First-principles data

A substitutional Be dopant in carbon [Fd3̄m, #227] (-1 charge state, S = 1/2, near-C3v symmetry) was studied in PBEsol on HSE06 geometries, where its net spin on all the Be atoms equals 0.11 electrons and its net spin on all the C atoms equals 0.89 electrons.